{"compound": "SiO2 (amorphous, Si-CH3 coverage 4.1 nm⁻²)", "system": "Hf atom (in HfI3; bonded to 3 I, and to O of the surface) of reacted HfI4 (split into HfI3 (on O) and I (on Si)), adsorption density 0.69 nm⁻²", "method": "HSE06 ΔSCF on r2SCAN+rVV10 geometries", "remark": "its lab check passed, but had no case like this; one small patch, and a learned potential made the glass; its calibration, in a metal, may not carry over; other products may be lower; less sure for a transition metal in a compound", "Hf 4f7/2 XPS binding energy referred to the vacuum level of the surface before adsorption and calibrated to a single measured peak [eV]": 22.16}
{"compound": "gas-phase dissociative ionization e⁻ + Ti(SiH3)(OMe)3 → Ti(SiH3)(OMe)2 + OCH3⁺ (rearranged) + 2 e⁻", "method": "ωB97M-V//ωB97X-D3(BJ)", "remark": "not checked against measurements", "thermochemical reaction threshold ΔE(0 K) [eV]": 11.36}
{"compound": "HfF4 surface with (100) orientation", "system": "reaction Hf(PMe3)2* + 4 F* → Hf vacancy + HfF4(PMe3)2(g) at a top Hf atom (originally bonded to 6 F), 1.52 nm² surface cell", "method": "r2SCAN+rVV10", "remark": "not checked against measurements; a state may be metastable", "E_des of the etch product [eV]": 4.14}
{"compound": "IrCp(CO)2 adsorbed on Al/Ir-terminated IrAl(110)", "method": "RPBE//rev-vdW-DF2", "remark": "the same calculation in rev-vdW-DF2 missed its lab check", "adsorption energy ΔE_ads (exothermic negative) [eV]": -1.23, "formation energy w.r.t. Ir(s) + CH4(g) + H2O(g) + H2(g) [eV]": 9.47}
{"compound": "dimer-reconstructed Si(100)-(2×1) surface with each dimer atom capped by one H", "system": "etch step (*Si)2(*SiH)SiH + HF(g) + H2O(g) → (*Si)2(*SiH)SiF + H2(g) + H2O(g) (HF replacing H, with H2O as the proton's relay), 1.18 nm² surface cell", "method": "transition-state theory on ωB97M-V//r2SCAN+rVV10 with a CCSD(T) cluster correction", "remark": "r2SCAN+rVV10 missed its lab check on barriers", "log10 of the rate coefficient in s⁻¹ for crossing the activation barrier from the adsorbed state, 25 °C": -11.6, "log10 of the rate coefficient in s⁻¹ for crossing the activation barrier from the adsorbed state, 250 °C": -1.6, "log10 of the rate coefficient in s⁻¹ for crossing the activation barrier from the adsorbed state, 600 °C": 3.7}
{"compound": "gaseous TeBr", "system": "name: tellurium monobromide", "method": "ωB97M-V without VV10//ωB97X-D3(BJ)", "remark": "not checked against measurements", "average static electronic dipole polarizability [Å3]": 9.23}
{"compound": "rhombohedral GeTe", "system": "Co_i, chemical potentials referenced to the elemental phases", "method": "rev-vdW-DF2 with HSE06 band edges", "remark": "a lower state may be missing; not checked against measurements", "defect formation energy at mid-gap [eV]": 1.12, "thermodynamically stable charge state at E_F = E_VBM + E_g/2 [e]": -1}
{"compound": "amorphous In-Ga-Zn-O (In:Ga:Zn = 10:1:1)", "system": "In atom (bonded to 5 O; 2.51 Å from the defect) at an O vacancy holding one H (charge +1; as H on metal; the missing O was bonded to 4 In; nearest metals In at 2.2 Å, In at 2.2 Å, In at 2.5 Å, In at 3.1 Å and Zn at 3.4 Å)", "method": "DFT (r2SCAN)", "remark": "not checked against measurements; a learned potential made the glass; without the cell's charged background, about 0.2 eV higher per unit of positive charge; with the core hole its sign may differ", "initial-state ΔBE(In 1s) vs. the In mean in the defect-free film [eV]": 0.19, "initial-state In 1s core-level binding energy shift relative to the same atom in the defect-free structure [eV]": 0.16}
{"compound": "LaGa2", "space_group": "P6/mmm, no. 191", "system": "DFT-r2SCAN optimised crystal structure", "method": "r2SCAN with spin–orbit coupling", "remark": "the lattice has imaginary phonons at 295 K in one or more functionals", "v_F (Fermi-surface average) [×10⁵ m/s]": 5.63}
{"compound": "clean α-Al2O3(0001) slab", "system": "C atom (in CHO2; bonded to H and 2 O) of reacted HCOOH (split into CHO2 (on Al) and H (on O)), adsorption density 0.73 nm⁻²", "method": "r2SCAN on r2SCAN+rVV10 geometries", "remark": "other products may be lower; less sure, as electrons probably drifted into a level that the hole pulls down", "Bader atomic charge q(C) in the core-hole final state, hole charge counted [e]": 0.51, "increase in the adsorbate's Bader electron population with the core hole (an overestimate of the charge transfer)": 0.28}
{"compound": "amorphous In-Ga-Zn-O (In:Ga:Zn = 2:3:1)", "system": "Ga atom (bonded to 5 O; 2.58 Å from the defect) at interstitial H (charge +1; as a hydroxyl; nearest metals Ga at 2.6 Å, Zn at 2.6 Å, Ga at 2.6 Å, Ga at 2.9 Å and Ga at 3.3 Å)", "method": "DFT (r2SCAN)", "remark": "not checked against measurements; a learned potential made the glass; without the cell's charged background, about 0.2 eV higher per unit of positive charge; with the core hole its sign may differ", "initial-state ΔBE(Ga 1s) vs. the Ga mean in the defect-free film [eV]": 0.24, "initial-state Ga 1s core-level binding energy shift relative to the same atom in the defect-free structure [eV]": 0.33}
{"compound": "the reaction PF* → F* + P* on Ni-terminated δ-Ni2Si(100) (axes b < a < c)", "method": "optB88-vdW//rev-vdW-DF2", "remark": "not checked against measurements; the surface itself rearranges", "energy of reaction with all species adsorbed separately [eV]": -0.62}
{"compound": "BP", "space_group": "F-43m", "system": "slip by 1/2[1-10] on (111), in the glide set", "method": "PBEsol on r2SCAN geometries", "remark": "not checked against measurements", "γ_us (normal and lateral relaxation) [mJ/m²]": 2761}
{"compound": "Ru(0001) with an adatom", "system": "reaction Ru* + 2 HCl(g) + PMe3(g) → RuCl2(PMe3)(g) + H2(g) at the added Ru atom (originally bonded to 3 Ru), 1.57 nm² surface cell", "method": "r2SCAN+rVV10", "remark": "not checked against measurements; another spin state is close in energy", "ΔE_overall per atom removed [eV]": -0.91}
{"compound": "amorphous In-Ga oxide (In:Ga = 1:2)", "system": "O atom (bonded to 1 In and 2 Ga; 3.88 Å from the defect) at interstitial H (charge +1; as a hydroxyl; nearest metals Ga at 2.5 Å, Ga at 2.6 Å, In at 2.7 Å, Ga at 2.7 Å and In at 2.9 Å)", "method": "DFT (r2SCAN)", "remark": "such values missed their lab check; a learned potential made the glass; includes a lasting rearrangement of the glass", "electric quadrupole coupling constant C_Q of the O-17 nucleus [MHz]": 6.38, "EFG asymmetry parameter η": 0.05}
{"compound": "low-density amorphous InGaZnO4 (5.24 g/cm³)", "system": "O atom (bonded to 1 In and 2 Ga at 1.86 to 2.12 Å), melt-quench model no. 8, without defects", "method": "DFT (r2SCAN)", "remark": "such values missed their lab check; a learned potential made the glass", "electric quadrupole coupling constant C_Q of the O-17 nucleus [MHz]": 5.29, "EFG asymmetry parameter η": 0.29}
{"compound": "amorphous In-Ga-Zn-O (In:Ga:Zn = 1:1:4)", "system": "Zn atom (neighbours O at 1.99, 2.01, 2.11, 2.12 and 2.30 Å; nearest metal Zn at 3.00 Å; 3.66 Å from the defect) at interstitial H (charge 0; as H on metal; nearest metals Zn at 1.7 Å, Zn at 1.8 Å, Ga at 3.1 Å, Ga at 3.2 Å and Zn at 3.7 Å)", "method": "LAK on r2SCAN geometries", "remark": "a learned potential made the glass; the structure isn't a minimum in HSE06; the isotropic part lacks core polarization; this form is never the stable one in HSE06", "⁶⁷Zn Fermi contact coupling constant [MHz]": -6.6, "⁶⁷Zn HFC tensor principal value of least magnitude [MHz]": -5.2, "⁶⁷Zn HFC tensor principal value of intermediate magnitude [MHz]": -6.8, "principal value of A(⁶⁷Zn) with the largest magnitude [MHz]": -7.7}
{"compound": "Mg-doped, O-deficient Pca2_1 Hf0.5Zr0.5O2 with Mg on 3.12% of cation sites and O vacancies on 1.56% (charge-compensating) plus 3.12% (uncompensated) of the O sites", "system": "zero external stress, random alloy modelled by one Zr16Hf15MgO61 SQS", "method": "r2SCAN+rVV10", "effective coordination number (ECN) of Mg": 5.7, "average bond distance of Mg to its bonded neighbors [Å]": 2.121, "effective coordination number (ECN) of Hf": 6.5, "average bond distance of Hf to its bonded neighbors [Å]": 2.124, "effective coordination number (ECN) of Zr": 6.4, "average bond distance of Zr to its bonded neighbors [Å]": 2.141}
{"compound": "Pd2Al3", "space_group": "P-3m1, no. 164", "system": "off-center N on Pd's site", "method": "RPBE + defect scattering theory", "remark": "not checked against measurements", "Δρ_0,avg/c in the dilute limit [μΩ cm per at.%]": 26.1}
{"compound": "wurtzite AlN with B on 4.17% of the cation sites", "system": "(0001) film at 0% biaxial strain, one quasi-random Al46B2N48 cell, lowest unconstrained path found for polarization reversal in 48 formula units", "method": "HSE06 on r2SCAN+rVV10 geometries", "calculated VBM–CBM gap (at the transition state) [eV]": 5.22}
{"compound": "slab model of the orthorhombic Pca21 Hf0.5Zr0.5O2 (100) surface (free-standing, 6 cation layers)", "system": "spontaneous polarization along c, Hf and Zr on alternating atomic planes, 2:1 Cl-for-O exchange, 1 O replaced per 26 Å² of each surface", "method": "r2SCAN+rVV10", "remark": "not checked against measurements", "mean bond length of Cl bound to 1 cation (at the polarization's negative face) [Å]": 2.38, "mean Bader charge of Cl bound to 1 cation (at the polarization's negative face) [e]": -0.61, "avg. Cl bond length (Cl CN = 2, negative polar face) [Å]": 2.56, "average Bader charge of 2-fold cation-coordinated chlorine at the negatively polarized surface [e]": -0.64, "avg. O bond length (O CN = 2, negative polar face) [Å]": 1.92, "average Bader charge of 2-fold cation-coordinated oxygen at the negatively polarized surface [e]": -1.18}
{"compound": "gas-phase dissociative ionization e⁻ + Zr(NMe2)(OH) → Zr(NMe2) + OH⁺ + 2 e⁻", "method": "CCSD(T)//ωB97X-D3(BJ)", "remark": "not checked against measurements; a ground state's spin is unsure", "thermochemical reaction threshold ΔE(0 K) [eV]": 18.33}
{"compound": "aqueous Si-Si bond oxidation by H2O2 with added HCl in the Si(SiH3)F2-SiH3 cluster used to model silicon", "system": "+3 explicit H2O, [preassociated etchant] = 1 M, stepwise oxidation", "method": "ωB97M-V/C-PCM//B3LYP-D4", "remark": "this method missed its lab check", "Gibbs energy change ΔG for forming the prereaction complex from the separated reactants at 25 °C [kJ/mol]": 26.2, "G_rel of the intermediate (adduct, 25 °C, separated reactants as reference) [kJ/mol]": 61.9, "Gibbs free energy change from the separate reactants to transition state 2 (Si–O bond formation, Si–Si and O–O bond rupture, H transfer) at 25 °C [kJ/mol]": 88.0, "free energy of the product complex with respect to the isolated reactants at 25 °C [kJ/mol]": -543.4}
{"compound": "MgO", "space_group": "Fm-3m", "system": "interstitial H next to interstitial H, charge +1, spin 1/2, about D2h symmetry, nucleus: Mg with 6 O at 2.06 to 2.14 Å and 1 H at 2.31 Å, 2.14 Å from the atom with the most spin, mean of 4 alike", "method": "PBEsol on HSE06 geometries", "remark": "this charge is never the stable one", "C_Q(²⁵Mg) [MHz]": 1.55, "site spin magnetisation (Voronoi-cell integration) [electrons]": -0.001}
{"compound": "P substituting for Al at the Σ7 (321)[-111] symmetric tilt grain boundary in CsCl-type NiAl", "system": "substituting for Al 2.1 Å from the boundary plane, one solute atom per 0.92 nm²", "method": "DFT (r2SCAN)", "remark": "not checked against measurements", "solute segregation energy, referenced to a substitutional site in bulk NiAl (negative values favour segregation) [eV]": -0.46}
{"compound": "I-loss channel forming SiI⁻ in DEA to gaseous SiI2", "method": "CCSD(T)//ωB97X-D3(BJ)", "remark": "not checked against measurements", "thermochemical reaction threshold ΔE(0 K) [eV]": 1.23}
{"compound": "fcc Ir(111) slab with one Ta adsorbate atom per surface supercell", "system": "slab cell with in-plane area A = 102 Å^2", "method": "r2SCAN + Boltzmann transport", "remark": "this method missed its lab check", "complement of the specularity parameter, 1 - p (0 for specular scattering)": 0.726, "thickness-normalised excess resistivity Δρ·d for one surface of a thick film [μΩ cm nm]": 4.25, "diffuse scattering cross-section per defect, σ_diff [Å²]": 22.5, "Δ(ρd) at 1 defect/nm², relative to the clean surface [μΩ cm nm]": 1.32}
{"compound": "monoclinic Ga2O3", "system": "Si_Ga-C_O associate, lowest formation energy configuration for each q", "method": "DD-r2SCAN", "remark": "its two charges lie on unlike sites or axes; not checked against measurements", "(-/0) acceptor level above the valence band [eV]": 4.56, "∂(ε(0/-1) − E_VBM)/∂P [meV/GPa]": 22, "d[E_C − ε(0/-1)]/dP [meV/GPa]": 23}
{"compound": "Ar/1H-WS2 (one Ar atom, pristine free-standing monolayer)", "system": "at the transition state for permeation", "method": "r2SCAN+rVV10", "net spin magnetic moment μ_s [μ_B]": 0.00}
{"compound": "the aqueous cleavage of the Si-N bond of Si(NH2)-NH at a corner of the cage Si4(NH)6, whose other corners bear H (a cluster model of silicon nitride) by water (helped by H3PO4)", "system": "3 further explicit waters, etchant at 1 mol/L, associative path", "method": "ωB97M-V/SMD//B3LYP-D4", "remark": "this method missed its lab check; ωB97M-V's Si-N barriers are far below those from measured etch rates", "Gibbs free energy barrier at 25 °C (largest rise from the reactants or any preceding minimum) [kJ/mol]": 15.0, "base-10 logarithm of the per-bond Eyring rate in s⁻¹ at 25 °C and an etchant concentration of 1 mol L⁻¹": 10.2}
{"compound": "4H-SiC(000-1) with single-bilayer steps and hydrogen passivation everywhere but the reaction site", "system": "reaction N2(g) → N2* (addition to dangling bonds; one N atom bonds to each site) at an atom of a step's edge and the lower terrace's nearest (bare Si and bare C), 2.62 nm² surface cell", "method": "r2SCAN+rVV10", "q_Bader of the reacting Si atom at the TS [e]": 2.78, "q_Bader of the reacting C atom at the TS [e]": -2.81}
{"compound": "ζ-Nb2O5", "system": "Sn_Nb", "method": "DD-RSH-CAM", "remark": "this method missed its lab check", "(-/0) acceptor level above the valence band [eV]": 1.88, "(-/0) acceptor level below the conduction band [eV]": 3.09}